Simulation summary

Task: estimate the DFT-LDA result for Mn substituting for Ru at the Σ5 (210)[001] symmetric tilt grain boundary in CsCl-type RuAl (2.51 solute atoms per nm²).
Answer: m_Mn, magnetic moment of the Mn solute 2.71 μ_B